Calculated properties

Within HSE06-D3//r2SCAN+rVV10, ZnMe2 adsorbed on bare β-Ga2O3(010) (intact molecule, surface coverage 0.73 nm^-2) (remark: not checked against measurements; the surface is metastable, as it has a lower form; at best metastable, as a reacted form is lower in r2SCAN+rVV10) is found to have an adsorption energy, negative when adsorption is favourable of -2.17 eV.
Within RPBE-D3//r2SCAN+rVV10, InMe3 adsorbed on Si0.5Ge0.5(100)-(2×1), with one Cl on each dimer atom (coverage 0.82 per nm², intact) (remark: not checked against measurements; partly dissociated, with a bond stretched by over 18%; one random arrangement of the alloy; at best metastable, as a reacted form is lower in r2SCAN+rVV10; a bond of the surface opens) is found to have an adsorption energy, negative when adsorption is favourable of -0.22 eV.
HCl adsorbed on Ru(0001) already carrying 6.9 Cl adatoms per square nanometre (periodic surface cell of 1.02 square nanometres) was studied in optB88-vdW//rev-vdW-DF2 (remark: the same calculation in rev-vdW-DF2 missed its lab check on clean surfaces; an adsorbed state may be short-lived), where its surface binding energy of the adsorbate, Eb (negative if bound) equals -0.22 eV.
AlMe2(OiPr) adsorbed on bare α-Al2O3(0001) (coverage 0.73 per nm², intact) was studied in ωB97M-V//r2SCAN+rVV10 (remark: not checked against measurements; counts from the monomer, though the vapour can be largely dimers; at best metastable, as a reacted form is lower in r2SCAN+rVV10), where its adsorption energy, negative when adsorption is favourable equals -5.04 eV.
Within HSE06-D3//r2SCAN+rVV10, MoF6 on β-Si3N4(0001) with surface coverages of 6.0 OH/nm² and 6.0 NH/nm² (intact molecule, surface coverage 0.67 nm^-2) (remark: not checked against measurements; the surface is metastable, as it has a lower form; a bond of the surface opens) is found to have an adsorption energy, negative when adsorption is favourable of -0.47 eV.
SiMe3F adsorbed on bare Rh(111) (intact molecule, surface coverage 1.01 nm^-2) was studied in r2SCAN+rVV10 (remark: this method missed its lab check), where its adsorption energy, negative when adsorption is favourable equals -0.65 eV.
GeH4/α-cristobalite SiO2(101), surface groups: 2.4 OSiMe3 nm⁻² + 2.4 OH nm⁻² (intact molecule, surface coverage 0.61 nm^-2) was studied in r2SCAN+rVV10 (remark: not checked against measurements; one of several forms of this termination), where its adsorption energy, negative when adsorption is favourable equals -0.28 eV.
Within HSE06-D3//r2SCAN+rVV10, RuCp2 adsorbed on Ge(100)-(2×1), with one Cl on each dimer atom (intact molecule, surface coverage 0.78 nm^-2) (remark: not checked against measurements; the gap nearly closes, so it's sensitive to the cell and method) is found to have an adsorption energy, negative when adsorption is favourable of -0.56 eV.
Within optB88-vdW//rev-vdW-DF2, AlH2(CH2CHCH2) on Al/Co-terminated CoAl(110) (remark: the same calculation in rev-vdW-DF2 missed its lab check; some starts fell apart, so it may be short-lived) is found to have a surface binding energy of the adsorbate, Eb (negative if bound) of -3.44 eV and a formation energy with Al(s), CH4(g) and H2(g) as reference states of 0.47 eV.
Within r2SCAN+rVV10, GaMe3 adsorbed on Ir(111), with a quarter layer of O in fcc hollows (2×2) (coverage 0.98 per nm², intact) (remark: not checked against measurements; at best metastable, as a reacted form is lower in r2SCAN+rVV10) is found to have an adsorption energy, negative when adsorption is favourable of -0.97 eV.
CO2 adsorbed on Si-terminated CoSi2(111) precovered with 3.6 CO per nm² (1.12 nm² cell) was studied in r2SCAN+rVV10//rev-vdW-DF2 (remark: the same calculation in rev-vdW-DF2 missed its lab check on clean surfaces), where its surface binding energy of the adsorbate, Eb (negative if bound) equals -1.17 eV and its adsorption energy penalty vs. the clean surface (positive = weaker binding) equals -0.26 eV.
adsorbed SiH2Cl2 on the Si termination of C49-TiSi2(021) (indexed with a < c < b) was studied in rev-vdW-DF2 (remark: this method missed its lab check; some starts fell apart, so it may be short-lived), where its surface binding energy of the adsorbate, Eb (negative if bound) equals -0.33 eV and its ΔEf (vs. HCl(g), SiH4(g), H2(g)) equals -1.92 eV.